Simulation summary

1. Pt5Zn2Al (Pbam), (100) surface, 10.8 Å film: r2SCAN meta-GGA mean density of states in a window of roughly ±0.2 eV centred on E_F 0.460 states/eV per atom